Simulation summary

formula; symmetry; functional; result
Mg5CuAg2; Pbam; r²SCAN; "field gradient Vzz (Cu) 0.68 ×10²¹ V/m²; field gradient's asymmetry (Cu) 0.81; quadrupole coupling size (Cu) 3.60 MHz; highest NQR line (Cu) 1.99 MHz; field gradient Vzz (Ag) -1.24 ×10²¹ V/m²; field gradient's asymmetry (Ag) 0.98"
RbKCeBr6; P-31c; HSE06; "calculated least direct gap 2.66 eV; calculated band gap with spin-orbit coupling 2.53 eV"
C6H15BaO13P3; P-1; r2SCAN+rVV10 shifted to the HSE06 gap; "refractive index at long wavelengths 1.66; electronic permittivity 2.75; refractive index at 589 nm 1.68; birefringence at long wavelengths 0.145; birefringence at 589 nm 0.165; Abbe number 35"
ordered Mg0.5Zn0.5Pt; I4/mmm; r²SCAN; "plasma frequency 7.27 eV; rms Fermi velocity 11.5 ×10⁵ m/s; resistivity times mean free path 11.1 ×10⁻¹⁶ Ω m²; lowest plasma frequency 6.60 eV; highest plasma frequency 8.44 eV; resistivity times mean free path along best axis 8.35 ×10⁻¹⁶ Ω m²"